the reaction SiH2I2* → SiH2I* + I* on Si-terminated tetragonal MoSi2(112) precovered with 6.5 Br per nm², 1.24 nm² cell
functional: optB88-vdW//rev-vdW-DF2
remark: the same calculation in rev-vdW-DF2 missed its lab check on clean surfaces' barriers; the layer has a lower arrangement that the search missed; the barrier may be too high, as the path starts above the reactants' lowest state; the surface itself rearranges; the layer rearranges into a higher form than its reference, and a lower one may exist; it binds differently on the clean surface
transition-state destabilisation relative to the clean surface, both energies referenced to the gas (positive = less stable): 2.07 eV

decomposition of adsorbed Ru(CH₂CHCHCH₂)(CO)₃ to adsorbed Ru(CH₂CHCHCH₂)(CO)₂ and adsorbed CO on Ru(0001) with 10.1 preadsorbed O atoms per nm², in-plane cell area 1.59 nm²
functional: optB88-vdW//rev-vdW-DF2
remark: the same calculation in rev-vdW-DF2 missed its lab check on clean surfaces' barriers; the barrier may be too high, as the path starts above the reactants' lowest state; the saddle has no imaginary mode on a rigid slab; it binds differently on the clean surface
transition-state destabilisation relative to the clean surface, both energies referenced to the gas (positive = less stable): 2.16 eV

HCOOH* → COOH* + H* on EtCp-precovered Rh(111) (1.9 EtCp/nm²), in-plane cell area 1.57 nm²
functional: r2SCAN+rVV10//rev-vdW-DF2
remark: the same calculation in rev-vdW-DF2 missed its lab check on clean surfaces' barriers; the slab's lower magnetic state isn't used; the clean surface's cell may differ in width; the clean surface's value is doubtful
transition-state destabilisation relative to the clean surface, both energies referenced to the gas (positive = less stable): 0.09 eV

cleavage of TiI₄* into TiI₃* + I* on an Al₃Ti(110) slab terminated by Al and pre-covered by 3.6 CH₃CH(CH₂)CH₃ per nm², in-plane cell area 1.4 nm²
functional: r2SCAN+rVV10//rev-vdW-DF2
remark: the same calculation in rev-vdW-DF2 missed its lab check on clean surfaces' barriers; it binds differently on the clean surface
transition-state destabilisation relative to the clean surface, both energies referenced to the gas (positive = less stable): 2.50 eV

the reaction MoF6* + Al* → MoF5* + AlF* on Mo(321) precovered with 5.4 Al per nm², 1.11 nm² cell
functional: RPBE//rev-vdW-DF2
remark: the clean surface's value is doubtful; further bonds break past the saddle
transition-state destabilisation relative to the clean surface, both energies referenced to the gas (positive = less stable): 1.19 eV

reaction Al(C2H5)3* → Al(C2H5)2* + C2H5* on Al-terminated RuAl(100) precovered with 1.9 dmbd per nm², 1.61 nm² cell, dmbd: 2,3-dimethylbutadiene
functional: optB88-vdW//rev-vdW-DF2
remark: the same calculation in rev-vdW-DF2 missed its lab check on clean surfaces' barriers; the layer rearranges into a higher form than its reference, and a lower one may exist; the clean surface's cell may differ in width
transition-state destabilisation relative to the clean surface, both energies referenced to the gas (positive = less stable): 1.37 eV

surface reaction SiCl₄* → SiCl₃* + Cl* on the (100) face of δ-Ni₂Si (lattice axes ordered b < a < c) with Ni termination and 22.9 preadsorbed Ni per nm², in-plane cell area 1.05 nm²
functional: RPBE//rev-vdW-DF2
remark: the saddle is mainly another motion than the bond's breaking; the clean surface's value is doubtful; further bonds break past the saddle
transition-state destabilisation relative to the clean surface, both energies referenced to the gas (positive = less stable): -0.19 eV

SiH₂I₂* → SiH₂I* + I* on F-precovered, Si-terminated Mo₃Si(110) (14.8 F/nm²), in-plane cell area 1.35 nm²
functional: r2SCAN+rVV10//rev-vdW-DF2
remark: the same calculation in rev-vdW-DF2 missed its lab check on clean surfaces' barriers; the layer has a lower arrangement that the search missed; the surface itself rearranges; counts from the reactant's rearranged layer; the top may be too high, as its layer is in a higher form than the reactant's; may include a further rebuilding of the surface; only an estimate, as no saddle converged; it binds differently on the clean surface
transition-state destabilisation relative to the clean surface, both energies referenced to the gas (positive = less stable): 3.62 eV

SiHCl₃* → SiHCl₂* + Cl* on F-precovered, Si-terminated NbSi₂(101̄2) (16.3 F/nm²), in-plane cell area 1.53 nm²
functional: r2SCAN+rVV10//rev-vdW-DF2
remark: the same calculation in rev-vdW-DF2 missed its lab check on clean surfaces' barriers; the layer has a lower arrangement that the search missed; the barrier may be too high, as the path starts above the reactants' lowest state; the surface itself rearranges; the layer rearranges into a higher form than its reference, and a lower one may exist; may include a further rebuilding of the surface; the clean surface's value is doubtful
transition-state destabilisation relative to the clean surface, both energies referenced to the gas (positive = less stable): 4.48 eV

reaction W(cyclo[CCHCHCHCHCH])* → W* + cyclo[CCHCHCHCHCH]* on Si-terminated tetragonal WSi2(112) precovered with 14.5 Si per nm², in-plane cell area 1.24 nm²
functional: r2SCAN+rVV10//rev-vdW-DF2
remark: the same calculation in rev-vdW-DF2 missed its lab check on clean surfaces' barriers; the search may have missed a lower arrangement of the layer; the clean surface's value is doubtful
transition-state destabilisation relative to the clean surface, both energies referenced to the gas (positive = less stable): -0.27 eV

bond-breaking step Ir(CH₂CHCH₂)₃* → Ir(CH₂CHCH₂)₂(CH₂CHCH)* + hydrogen adatom on iridium (111) with a preadsorbed CO density of 5.6 nm⁻², in-plane cell area 1.61 nm²
functional: optB88-vdW//rev-vdW-DF2
remark: the same calculation in rev-vdW-DF2 missed its lab check on clean surfaces' barriers; the barrier may be too high, as the path starts above the reactants' lowest state; the clean surface was searched harder than the layer; it binds differently on the clean surface
transition-state destabilisation relative to the clean surface, both energies referenced to the gas (positive = less stable): 0.63 eV

*Co(CO)₃(NO) decomposition to *Co(CO)₃ + *NO over the Si-terminated (111) facet of CoSi₂ already covered by 5.4 Co adatoms per nm², in-plane cell area 1.12 nm²
functional: optB88-vdW//rev-vdW-DF2
remark: the same calculation in rev-vdW-DF2 missed its lab check on clean surfaces' barriers; the clean surface's value is doubtful; it binds differently on the clean surface
transition-state destabilisation relative to the clean surface, both energies referenced to the gas (positive = less stable): -2.01 eV

reaction Ni(acac)2* → Ni(CH3C(O)CHC(CH2)O)(acac)* + H* on Ni/Si-terminated NiSi(111) precovered with 3.9 I per nm², 1.54 nm² cell, acac: acetylacetonate
functional: RPBE//rev-vdW-DF2
remark: it binds differently on the clean surface
transition-state destabilisation relative to the clean surface, both energies referenced to the gas (positive = less stable): 2.47 eV

reaction HF* → F* + H* on Si-terminated MnP-type RhSi(011) (axes b < a < c) precovered with 10.1 F per nm², in-plane cell area 1.58 nm²
functional: r2SCAN+rVV10//rev-vdW-DF2
remark: the same calculation in rev-vdW-DF2 missed its lab check on clean surfaces' barriers; the layer has a lower arrangement that the search missed; the surface itself rearranges; counts from the reactant's rearranged layer; the top may be too high, as its layer is in a higher form than the reactant's; may include a further rebuilding of the surface
transition-state destabilisation relative to the clean surface, both energies referenced to the gas (positive = less stable): 0.24 eV

SiH₃CH₃* dissociation into SiH₂CH₃* and H* on Si-terminated C54 TiSi₂(111) with 8.8 Si adatoms per nm², in-plane cell area 1.36 nm²
functional: rev-vdW-DF2
remark: this method missed its lab check on clean surfaces' barriers; it binds differently on the clean surface; the clean surface's value is doubtful
transition-state destabilisation relative to the clean surface, both energies referenced to the gas (positive = less stable): 1.00 eV

SiH₂I₂* → SiHI₂* + H* on Ta-precovered, Si-terminated TaSi₂(101̄2) (17.7 Ta/nm²), in-plane cell area 1.53 nm²
functional: optB88-vdW//rev-vdW-DF2
remark: the same calculation in rev-vdW-DF2 missed its lab check on clean surfaces' barriers; the layer has a lower arrangement that the search missed; the surface itself rearranges; only an estimate, as no saddle converged; a reactant or product has no intact minimum; the clean surface's value is doubtful; it binds differently on the clean surface
transition-state destabilisation relative to the clean surface, both energies referenced to the gas (positive = less stable): 0.19 eV

dissociation of adsorbed CH₂C(CH₂)NCHC into adsorbed CH₂C(CH₂)N and CHC on the Si-terminated NiSi₂(111) surface precovered with 15.6 silicon atoms per nm², in-plane cell area 1.15 nm²
functional: r2SCAN+rVV10//rev-vdW-DF2
remark: the same calculation in rev-vdW-DF2 missed its lab check on clean surfaces' barriers; the barrier may be too high, as the path starts above the reactants' lowest state; the surface itself rearranges
transition-state destabilisation relative to the clean surface, both energies referenced to the gas (positive = less stable): 0.70 eV

reaction ScCp2Cl* → Sc(cyclo[CCHCHCHCH])CpCl* + H* on Al/Sc-terminated Al3Sc(111) precovered with 2.5 (Cp) per nm², in-plane cell area 2.03 nm²
functional: r2SCAN+rVV10//rev-vdW-DF2
remark: the same calculation in rev-vdW-DF2 missed its lab check on clean surfaces' barriers; the surface itself rearranges
transition-state destabilisation relative to the clean surface, both energies referenced to the gas (positive = less stable): 1.01 eV

reaction SiH₂Cl₂* → SiHCl₂* + H* on Co/Si-terminated CoSi(100) precovered with 1.9 (EtCp) per nm², in-plane cell area 1.56 nm²
functional: r2SCAN+rVV10//rev-vdW-DF2
remark: the same calculation in rev-vdW-DF2 missed its lab check on clean surfaces' barriers; the slab's lower magnetic state isn't used; the clean surface's value is doubtful; the clean surface's cell may differ in width
transition-state destabilisation relative to the clean surface, both energies referenced to the gas (positive = less stable): -0.16 eV